We ran DFT (LDA) on trigonal WTiSSe₃ (space group P3m1) (+3% (0001) biaxial strain) and found that its cell volume per atom is 20.3 Å^3/atom.